Computed values

Calculations on ordered In0.5Ga0.5S in P63mc ((0001)-plane biaxial strain: +3%, cell clamped out of plane) with r2SCAN+D3(BJ) yield a mean distance to the nearest neighbour of 2.460 Å, a shortest distance from S to its first shell of neighbours of 2.408 Å and a longest distance from S to its first shell of neighbours of 2.512 Å.
With GGA-PBE, we obtain for SrCaTiO4 in I4mm ((001)-plane biaxial strain: -3%, cell clamped out of plane) a mean distance to the nearest neighbour of 2.049 Å, a shortest distance from Sr to its first shell of neighbours of 2.359 Å and a longest distance from Sr to its first shell of neighbours of 2.676 Å.
Calculations on HgTe in Fm-3m (on the lattice of PbTe) with GGA-PBEsol yield a mean distance to the nearest neighbour of 3.223 Å and a mean distance from the Hg site to its 6 nearest neighbours of 3.223 Å.
Calculations on wurtzite CdTe in P63mc (+3% biaxial strain in the (0001) plane, other dimensions held) with GGA-PBE yield a mean distance to the nearest neighbour of 2.909 Å, a shortest distance from Cd to its first shell of neighbours of 2.909 Å and a longest distance from Cd to its first shell of neighbours of 2.930 Å.